RuSi2 [P4/mmm]
functional: SevenNet-l3i5 (machine-learned potential)
softest optical mode frequency at q = 0 (negative if unstable): 153.7 cm⁻¹

FePt2Ni [Cmmm]
functional: HSE06
electronic DOS in a window of about ±0.4 eV centered on the Fermi energy: 0.306 states/eV per atom
spin polarization near the Fermi level: -42.82 %
largest single-site spin moment (m_max): 3.747 μB

AgAlSeTe [Cc]
functional: HSE06
average bond length from Ag to its 4 closest atoms: 2.746 Å

Co2PtPd [P4/mmm]
functional: r2SCAN
remark: without LO-TO splitting
ω_max(Γ): 229 cm⁻¹

Cu3TaSe2Te2 [Cmm2]
functional: PET-MAD-S 1.6 (machine-learned potential)
direction-averaged lattice contribution to the thermal conductivity at 300 K: 4.693 W/(m K)
κ_l,avg (300 K, no isotope scattering): 4.737 W/(m K)

NaIF6 [R-3]
functional: SevenNet-0 (machine-learned potential)
remark: doubtful: it relaxed to a cell whose proportions differ from the given one's by over 8%
C11: 2.30 GPa
C12: 32.15 GPa
C13: 20.25 GPa
C33: 58.15 GPa
C44: 3.88 GPa

IrCu8 [I4/mmm], +1.5% uniaxial deformation along [110], cell otherwise fixed
functional: r2SCAN
softest optical mode frequency at q = 0 (negative if unstable): 120.6 cm⁻¹

MgCu2SiS2TeSe [P1]
functional: r2SCAN+D3(BJ)
average ε_∞: 7.137
isotropically averaged refractive index n(λ → ∞): 2.671

NiPd3Si8 [Pm-3m]
functional: AM05
volume: 15.1 Å³ per atom

SrHOI [P63mc], at 3 GPa
functional: HSE06
calculated E_gap: 4.91 eV

4H-zinc sulphide, ε_[11-20] = +2%, uniaxial
functional: PBEsol
softest optical mode frequency at q = 0 (negative if unstable): 54.72 cm⁻¹
average ε_∞: 6.069
isotropically averaged refractive index n(λ → ∞): 2.463
experimental value: unstrained ZnS (phase not stated): electronic permittivity 5.13 (single crystal, square of refractive index extrapolated to long wavelength, prism refraction), refractive index 2.356 (298 K)

Ta5NbN10 [Amm2]
functional: r2SCAN
volume: 12.8 Å³ per atom

CdBe4S2Se3 [Imm2], -1.5% uniaxial strain along [010]
functional: PBEsol
remark: without LO-TO splitting
ω_max(Γ): 605 cm⁻¹

KNa2VO4 [I-42m], at 2.5 GPa
functional: HSE06+BSE
lowest direct exciton binding energy: 2.681 eV
energy of the first bright exciton: 3.198 eV
index of refraction at 589 nm (excitons included): 1.841

TiPd5Si4 [P4/mmm]
functional: PBEsol
magnetization M: 0.07 μB per atom

RuIrO4 [Cmmm]
functional: PBEsol
aggregate compressional wave velocity V_P: 6.736 km s⁻¹
transverse sound velocity v_t of the polycrystalline aggregate: 3.307 km s⁻¹
elastic Debye temperature θ_D: 506.7 K